Calculated properties

Task: estimate the transition-state theory on rev-vdW-DF2//r2SCAN+rVV10 result for the reaction O-GaEt2* → O-GaHEt* + CH2=CH2 (β-hydride elimination; following O-H* + GaEt3 → O-GaEt2* + C2H6; the grafted Ga is bonded to one O and one OH of the surface) on silanol-terminated SiO2(101) in the α-cristobalite structure, αOH = 4.9 OH/nm² (single silanols only) (1.63 nm² cell) (remark: not checked against measurements).
Answer: log₁₀ of the first-order rate constant for barrier crossing at 100 °C, in s⁻¹ -11.3, log₁₀ of the first-order rate constant for barrier crossing at 200 °C, in s⁻¹ -6.1, log₁₀ of the first-order rate constant for barrier crossing at 300 °C, in s⁻¹ -2.7 and log₁₀ of the first-order rate constant for barrier crossing at 400 °C, in s⁻¹ -0.3

Q: What does transition-state theory on HSE06-D3(BJ)//r2SCAN+rVV10 give for the reaction CH3* + H* → CH4(g) (recombinative desorption) at two neighbouring top atoms (Ga-CH3 and Ga-H) on H/GaN(0001) (adsorbed H outside the reacting site, 1 Al atom in the nearest like top-layer site not bonded to it) (H on three top atoms in four, 1.05 nm² cell) (remark: r2SCAN+rVV10 missed its lab check on barriers)?
A: The log₁₀ of the first-order rate constant for barrier crossing at 700 °C, in s⁻¹ is -0.4, the log₁₀ of the first-order rate constant for barrier crossing at 900 °C, in s⁻¹ is 1.9 and the log₁₀ of the first-order rate constant for barrier crossing at 1100 °C, in s⁻¹ is 3.5.

Q: What does transition-state theory on r2SCAN+rVV10 give for the reaction Br* + H* → HBr(g) (recombinative desorption) at two neighbouring top atoms (Ge-Br and Ge-H) on Si(111) with H termination away from the reaction site (1.15 nm² cell) (remark: this method missed its lab check on barriers; the products lie above the transition state)?
A: The log₁₀ of the first-order rate constant for barrier crossing at 400 °C, in s⁻¹ is -4.1, the log₁₀ of the first-order rate constant for barrier crossing at 600 °C, in s⁻¹ is 0.0, the log₁₀ of the first-order rate constant for barrier crossing at 800 °C, in s⁻¹ is 2.5 and the log₁₀ of the first-order rate constant for barrier crossing at 1000 °C, in s⁻¹ is 4.3.

Task: estimate the transition-state theory on ωB97M-V//r2SCAN+rVV10 result for the ligand transfer F* + AlCl(CH3)2 → CH3* + AlFCl(CH3), which hands CH3 to a top Al atom (originally bonded to 4 F and 2 O) on glassy AlOF (1.39 nm² cell) (remark: r2SCAN+rVV10 missed its lab check on barriers; a higher saddle may lie on the way; a lower path may exist; one site of one small amorphous model; other bonds change too; the barrier may be largely the molecule's release from another site; the products lie above the transition state; the starting site has a lower form).
Answer: base-10 logarithm of the forward rate constant in s⁻¹ at 150 °C, with the adsorbed state as the initial state -12.1, base-10 logarithm of the forward rate constant in s⁻¹ at 250 °C, with the adsorbed state as the initial state -7.6 and base-10 logarithm of the forward rate constant in s⁻¹ at 350 °C, with the adsorbed state as the initial state -4.5

Task: estimate the transition-state theory on HSE06-D3(BJ)//r2SCAN+rVV10 result for the reaction Si2H6(g) → Si2H5* + H* (dissociative adsorption) at the two atoms of one dimer (bare Si and bare Si) on 2×1-reconstructed clean Si(001) (2.36 nm² cell) (remark: r2SCAN+rVV10 missed its lab check on barriers).
Answer: base-10 logarithm of the rate constant (s⁻¹) at 1000 °C, with the adsorbed state as the initial state 10.8

Q: What does transition-state theory on rev-vdW-DF2//r2SCAN+rVV10 give for the reaction HfCl4 → HfCl3* + Cl* (dissociative adsorption) on pristine wurtzite ZnO(10-10) (1.34 nm² cell) (remark: r2SCAN+rVV10 missed its lab check on barriers)?
A: The base-10 logarithm of the rate constant (s⁻¹) at 100 °C, with the adsorbed state as the initial state is 8.1, the base-10 logarithm of the rate constant (s⁻¹) at 200 °C, with the adsorbed state as the initial state is 9.1, the base-10 logarithm of the rate constant (s⁻¹) at 300 °C, with the adsorbed state as the initial state is 9.8 and the base-10 logarithm of the rate constant (s⁻¹) at 400 °C, with the adsorbed state as the initial state is 10.3.

Q: What does transition-state theory on RPBE//r2SCAN+rVV10 give for the etch step *RhF2 + *F → RhF3(g) (the Rh is an adatom, and takes F from the terrace) on Rh(111) with 1.0 F per nm² on its terrace (0.99 nm² cell) (remark: not checked against measurements; a higher saddle may lie on the way; its electronic state is in doubt; r2SCAN+rVV10's magnetism here may be an artefact; the products lie above the transition state)?
A: The log10 of the barrier-crossing rate constant in s⁻¹ at 25 °C is 6.3, the log10 of the barrier-crossing rate constant in s⁻¹ at 250 °C is 9.2 and the log10 of the barrier-crossing rate constant in s⁻¹ at 600 °C is 10.8.

Q: What does transition-state theory on HSE06-D3(BJ)//r2SCAN+rVV10 with a ωB97M-V cluster correction give for the etch step (*C)3SiH + HF(g) + HF(g) → (*C)3SiF + HF(g) + H2(g) (HF replacing H, with a second HF as the proton's relay) on 4H-SiC(0001), with one H on each top Si atom (0.98 nm² cell) (remark: r2SCAN+rVV10 missed its lab check on barriers; on the hexagonally stacked one of this polytype's two terraces)?
A: The log10 of the forward rate constant (s⁻¹) at 25 °C, starting from the adsorbed reactant is -17.0, the log10 of the forward rate constant (s⁻¹) at 250 °C, starting from the adsorbed reactant is -5.2 and the log10 of the forward rate constant (s⁻¹) at 600 °C, starting from the adsorbed reactant is 0.9.

Q: What does transition-state theory on ωB97M-V//r2SCAN+rVV10 give for the etch step HF(g) → F (on 1 Ga) + H (on 1 O) (HF splitting its H-F bond, starting over Ga and O) on amorphous InGaZnO4 with 6.9 OH per nm² (1.16 nm² cell) (remark: not checked against measurements; one patch of a glass that a learned potential made; the surface is metastable, as it has a lower form)?
A: The base-10 logarithm of the forward rate constant in s⁻¹ at 25 °C, with the adsorbed state as the initial state is 7.7, the base-10 logarithm of the forward rate constant in s⁻¹ at 250 °C, with the adsorbed state as the initial state is 9.8 and the base-10 logarithm of the forward rate constant in s⁻¹ at 600 °C, with the adsorbed state as the initial state is 11.0.

Task: estimate the transition-state theory on HSE06-D3(BJ)//r2SCAN+rVV10 with a ωB97M-V cluster correction result for the etch step (*Ge)2(*GeH)GeH + H2O(g) + H2O(g) → (*Ge)2GeH(OH) + *GeH2 + H2O(g) (H2O breaking the Ge-Ge dimer bond, with a second H2O as the proton's relay) on (2×1)-reconstructed Ge(100) surface with each dimer atom capped by a single H (1.28 nm² cell) (remark: r2SCAN+rVV10 missed its lab check on barriers).
Answer: log10 of the forward rate constant (s⁻¹) at 25 °C, starting from the adsorbed reactant -10.4, log10 of the forward rate constant (s⁻¹) at 250 °C, starting from the adsorbed reactant -1.2 and log10 of the forward rate constant (s⁻¹) at 600 °C, starting from the adsorbed reactant 3.6

Task: estimate the transition-state theory on RPBE//r2SCAN+rVV10 result for the ligand transfer F* + AlCl(CH3)2 → CH3* + AlFCl(CH3), which hands CH3 to a top Al atom (originally bonded to 5 F) on surface site with coordination number 5 on α-AlF3(01-12) (1.92 nm² cell) (remark: r2SCAN+rVV10 missed its lab check on barriers; a higher saddle may lie on the way; the products lie above the transition state; the saddle may be that of another motion).
Answer: base-10 logarithm of the forward rate constant in s⁻¹ at 150 °C, with the adsorbed state as the initial state -1.8, base-10 logarithm of the forward rate constant in s⁻¹ at 250 °C, with the adsorbed state as the initial state 0.7 and base-10 logarithm of the forward rate constant in s⁻¹ at 350 °C, with the adsorbed state as the initial state 2.4

Task: estimate the transition-state theory on RPBE//r2SCAN+rVV10 result for the etch step *RuO + *Cl → RuOCl(g) (the Ru is an adatom, and takes Cl from the terrace) on Ru(0001) with 4.0×10¹⁴ Cl/cm² on its terrace (1.01 nm² cell) (remark: not checked against measurements; a higher saddle may lie on the way; the products lie above the transition state).
Answer: log10 of the barrier-crossing rate constant in s⁻¹ at 25 °C 5.8, log10 of the barrier-crossing rate constant in s⁻¹ at 250 °C 8.8 and log10 of the barrier-crossing rate constant in s⁻¹ at 600 °C 10.3

Task: estimate the transition-state theory on r2SCAN+rVV10 result for the reaction MoO2Cl* → MoO2* + Cl* (further dissociation; following MoO2Cl2 → MoO2Cl* + Cl*; the grafted Mo is bonded to four Co of the surface) on uncovered Co(0001) surface (0.84 nm² cell) (remark: not checked against measurements).
Answer: log₁₀ of the first-order rate constant for barrier crossing at 100 °C, in s⁻¹ 5.1, log₁₀ of the first-order rate constant for barrier crossing at 200 °C, in s⁻¹ 6.7, log₁₀ of the first-order rate constant for barrier crossing at 300 °C, in s⁻¹ 7.7 and log₁₀ of the first-order rate constant for barrier crossing at 400 °C, in s⁻¹ 8.4

Q: What does transition-state theory on ωB97M-V//r2SCAN+rVV10 with a CCSD(T) cluster correction give for the reaction N-H* + SiMe2(NMe2)2 → N-SiMe(NMe2)2* + CH4 (first ligand exchange) on β-phase Si3N4(0001) with surface group densities of 6.0 nm⁻² (NH2) and 6.0 nm⁻² (NH) (1.50 nm² cell) (remark: r2SCAN+rVV10 missed its lab check on barriers)?
A: The base-10 logarithm of the rate constant (s⁻¹) at 100 °C, with the adsorbed state as the initial state is -23.6, the base-10 logarithm of the rate constant (s⁻¹) at 200 °C, with the adsorbed state as the initial state is -16.1, the base-10 logarithm of the rate constant (s⁻¹) at 300 °C, with the adsorbed state as the initial state is -11.2 and the base-10 logarithm of the rate constant (s⁻¹) at 400 °C, with the adsorbed state as the initial state is -7.8.

Task: estimate the transition-state theory on r2SCAN+rVV10 result for the reaction Si2Cl6 → SiCl3* + SiCl3* (dissociative adsorption; SiCl3 = trichlorosilyl) on bare TiN(100) (1.16 nm² cell) (remark: this method missed its lab check on barriers).
Answer: base-10 logarithm of the rate constant (s⁻¹) at 100 °C, with the adsorbed state as the initial state 4.4, base-10 logarithm of the rate constant (s⁻¹) at 200 °C, with the adsorbed state as the initial state 6.2, base-10 logarithm of the rate constant (s⁻¹) at 300 °C, with the adsorbed state as the initial state 7.4 and base-10 logarithm of the rate constant (s⁻¹) at 400 °C, with the adsorbed state as the initial state 8.2

Task: estimate the transition-state theory on ωB97M-V//r2SCAN+rVV10 result for the reaction O-H* + O-ZrCl3* → (O)2ZrCl2* + HCl (later ligand exchange; following O-H* + ZrCl4 → O-ZrCl3* + HCl; the grafted Zr is bonded to one O and two OH of the surface) on hydroxylated α-Al2O3(0001) with 15.3 bridging OH/nm² (1.37 nm² cell) (remark: r2SCAN+rVV10 missed its lab check on barriers; other bonds change too; the products lie above the transition state).
Answer: log₁₀ of the first-order rate constant for barrier crossing at 100 °C, in s⁻¹ -8.3, log₁₀ of the first-order rate constant for barrier crossing at 200 °C, in s⁻¹ -3.7, log₁₀ of the first-order rate constant for barrier crossing at 300 °C, in s⁻¹ -0.7 and log₁₀ of the first-order rate constant for barrier crossing at 400 °C, in s⁻¹ 1.4

Q: What does transition-state theory on HSE06-D3(BJ)//r2SCAN+rVV10 give for the reaction Sc (adatom) + Ga (top layer) → Sc (top layer) + Ga (adatom) (an adatom's exchange into the top layer) on clean GaN (10-10) (1.32 nm² cell) (remark: not checked against measurements)?
A: The log₁₀ of the first-order rate constant for barrier crossing at 700 °C, in s⁻¹ is 10.7, the log₁₀ of the first-order rate constant for barrier crossing at 900 °C, in s⁻¹ is 11.1 and the log₁₀ of the first-order rate constant for barrier crossing at 1100 °C, in s⁻¹ is 11.3.

Q: What does transition-state theory on r2SCAN+rVV10 give for the etch step *WCl3 + *Cl → WCl4(g) (the W is an adatom, and takes Cl from the terrace) on W(110) with 3.5 Cl per nm² on its terrace (1.13 nm² cell) (remark: not checked against measurements; a higher saddle may lie on the way; the products lie above the transition state)?
A: The log10 of the barrier-crossing rate constant in s⁻¹ at 25 °C is 1.9, the log10 of the barrier-crossing rate constant in s⁻¹ at 250 °C is 6.7 and the log10 of the barrier-crossing rate constant in s⁻¹ at 600 °C is 9.2.

Task: estimate the transition-state theory on RPBE//r2SCAN+rVV10 result for the reaction Sn (second layer) + Si (top layer) → Sn (top layer) + Si (second layer) (direct exchange between the top two layers; the two bonded atoms swap places directly, with no adatom or vacancy to help) on adsorbate-free Si(001)-(2×1) strained biaxially by +1.5% in the surface plane (2.44 nm² cell) (remark: not checked against measurements; a bare dimer is flat rather than buckled in some state; on this stretched face a flat dimer may be lower).
Answer: log₁₀ of the first-order rate constant for barrier crossing at 400 °C, in s⁻¹ 5.7, log₁₀ of the first-order rate constant for barrier crossing at 600 °C, in s⁻¹ 7.5, log₁₀ of the first-order rate constant for barrier crossing at 800 °C, in s⁻¹ 8.5 and log₁₀ of the first-order rate constant for barrier crossing at 1000 °C, in s⁻¹ 9.3

Task: estimate the transition-state theory on rev-vdW-DF2//r2SCAN+rVV10 result for the reaction BH2* → BH* + H* (decomposition of an adsorbed fragment; the group's H moves to a surface Si atom that is three or more bonds from its site, and its B atom bonds to a surface Si atom that is two bonds from its site) at the two atoms of one dimer (Si-BH2 and Si-H) on otherwise clean Si(001)-2×1 with one P atom substituted at the nearest equivalent top-layer site that is not bonded to the site (2.36 nm² cell) (remark: r2SCAN+rVV10 missed its lab check on barriers; a bare dimer is flat rather than buckled in some state; its electronic state is in doubt; the surface rearranged as it relaxed).
Answer: log₁₀ of the first-order rate constant for barrier crossing at 400 °C, in s⁻¹ 0.6, log₁₀ of the first-order rate constant for barrier crossing at 600 °C, in s⁻¹ 3.5, log₁₀ of the first-order rate constant for barrier crossing at 800 °C, in s⁻¹ 5.4 and log₁₀ of the first-order rate constant for barrier crossing at 1000 °C, in s⁻¹ 6.7

Task: estimate the transition-state theory on RPBE//r2SCAN+rVV10 result for the reaction H* + H* → H2(g) (recombinative desorption) at the two atoms of one dimer (Ga-H and As-H) on otherwise clean GaAs(001)-c(4×4)α (the dimer is the middle one of its block, 1.28 nm² cell) (remark: r2SCAN+rVV10 missed its lab check on barriers; the surface rearranged as it relaxed).
Answer: log₁₀ of the first-order rate constant for barrier crossing at 400 °C, in s⁻¹ 4.6, log₁₀ of the first-order rate constant for barrier crossing at 550 °C, in s⁻¹ 6.2 and log₁₀ of the first-order rate constant for barrier crossing at 700 °C, in s⁻¹ 7.2